When GeO2 (P42/mnm) is measured, the band gap is 4.68 eV (rutile).
Task: estimate the hybrid DFT (HSE06) result for rutile GeO2.
Answer: calculated least direct gap 3.82 eV

Q: What does DFT (r2SCAN) give for Mg3CrN4 [Pmn21]?
A: The calculated least direct gap is 2.17 eV.

Q: What does hybrid DFT (HSE06) give for Ho2GeCl2 [P-3m1] (remark: 4f levels left out)?
A: The calculated least direct gap is 1.04 eV.

Task: estimate the DFT (r2SCAN) result for BaAgAs [P6_3/mmc].
Answer: calculated least direct gap 0.34 eV

Task: estimate the hybrid DFT (HSE06) result for Ag2CdGeTe4 [I-4].
Answer: calculated least direct gap 0.84 eV, density 5.82 g/cm³ and energy above competing phases -9 meV/atom

Q: What does r2SCAN+rVV10 give for AlGeTe3 [R-3]?
A: The calculated least direct gap is 1.54 eV.

Q: What does hybrid DFT (HSE06) give for BaNi2F6 [P-31m]?
A: The calculated least direct gap is 6.22 eV and the calculated band gap with spin-orbit coupling is 6.17 eV.

In experiments on Cu2ZnSnS4 (I-4), the density is 4.6 g/cm³ (tetragonal).
Q: What does hybrid DFT (HSE06) give for Cu2ZnSnS4 [I-4]?
A: The calculated least direct gap is 1.43 eV, the density is 4.51 g/cm³ and the energy above competing phases is -19 meV/atom.